Mo substituting for Ti (site 5 of 5) in HfTi5NbN7 in Imm2 (10% Mo) was studied in r2SCAN+SOC (remark: doubtful: the cells may differ in a second way, such as a distortion that only some of them made, so their differences needn't come from the stated change), where its electronic DOS in a window of about ±0.4 eV centered on the Fermi energy equals 0.398 states/eV per atom.

A Ta substitutional on Ca (TaCa) in CaCuO2 in #123 (1/8 substitution) was studied in HSE06 hybrid DFT (remark: doubtful: this method may have relaxed the cell to another structure than the given one), where its electronic DOS in a window of about ±0.4 eV centered on the Fermi energy equals 0.113 states/eV per atom.